Calculations on the (010) face of monoclinic Rb₂Se₅ (space group C2/m, No. 12) (film 21.2 angstroms in thickness) with WC yield an E_vac − E_VBM of 4.33 eV.

With PET-OMat-S (machine-learned potential), we obtain for the (110) face of tetragonal YMg₄Ca₅ (space group P4/mmm, No. 123) (film 5.5 angstroms in thickness) a surface energy γ of 0.45 J/m².

Calculations on the (010) surface of ScSbTe (space group Pnma) (4.0 Å film) with r²SCAN yield a density of states within about 0.2 eV of the Fermi energy of 0.970 states/eV per atom.

Calculations on lithium on the germanium site (LiGe) (site 2 of 2) in rhombohedral Ge₂ZrTiO₆ (space group R3m, No. 160) (1 in every 6 substituted) with WC (remark: doubtful: it includes the strain energy of another functional's geometry) yield a substitution energy of -0.08 eV.

With r²SCAN, we obtain for the (110) surface of PdAg2GaF6 (space group P-1) (12.9 Å film) (remark: doubtful: the cells may differ in a second way, such as a distortion that only some of them made, so their differences needn't come from the stated change) a surface energy γ of 0.46 J/m².

With GGA-PBEsol, we obtain for a neutral Yb-on-Cd antisite (6-fold site) in YbCd2 (space group P63/mmc) (36-atom cell, Yb-rich) a formation enthalpy of 0.44 eV.

Calculations on the (001) face of tetragonal Sn₄S₅ (space group I4/m, No. 87) (film 5.5 angstroms in thickness) with GGA-PBEsol yield a density of states within about 0.2 eV of the Fermi energy of 0.409 states/eV per atom.

With PET-OMAD-S (machine-learned potential), we obtain for a neutral tin antisite on the palladium site (SnPd) in rhombohedral Sn₄Ni₂Pd (space group R-3m, No. 166) (28-atom simulation cell, with respect to the elemental phases) a formation enthalpy of 1.30 eV.

Calculations on the (11-20) surface of ScAu2AgGa2 (space group P-3m1) (8.9 Å film) with r²SCAN yield a density of states within about 0.2 eV of the Fermi energy of 0.487 states/eV per atom.

Calculations on lithium on the tantalum site (LiTa) in trigonal TaSi₂ (space group P3₂12, No. 153) (1 in every 9 substituted) with r²SCAN yield a density of states within about 0.4 eV of the Fermi energy of 0.259 states/eV per atom.

Calculations on orthorhombic AgYSrSSe₂ (space group Cmcm, No. 63) with LDA (remark: doubtful: it includes the strain energy of another functional's geometry) yield a formation enthalpy of -1.62 eV atom⁻¹.

Calculations on the (100) face of tetragonal VZn₂AcN₄ (space group I-42m, No. 121) (film 8.0 angstroms in thickness) with GGA-PBEsol yield a surface energy γ of 1.41 J/m².